DFT results

When RbHgScF<sub>6</sub> [P312] (+1.2% axial strain in the [11-20] direction) is calculated with DFT (PBEsol), the wavenumber of the lowest-lying optical phonon at the Brillouin zone centre (negative if imaginary) is 48.60 1/cm, the average electronic part of the relative permittivity is 2.263 and the polarization-averaged long-wavelength refractive index is 1.504.